Calculated properties

A N substitutional on O neighboring a F interstitial defect in monoclinic ZrO2 (charge -1, spin 1/2, on the O site with 3 Zr at a mean 2.09 Å, about C1 symmetry, nucleus: Zr with 6 O at 2.08 to 2.32 Å, 1 N at 2.12 Å and 1 F at 2.28 Å, 2.12 Å from the atom with the most spin) was studied in r2SCAN on HSE06 geometries (remark: this charge is never the stable one; the isotropic part is numerically unsure by about 3 MHz; the isotropic part lacks core polarization; in a test radical the isotropic part was over 25% off the all-electron value), where its ⁹¹Zr isotropic hyperfine coupling constant equals -4.35 MHz.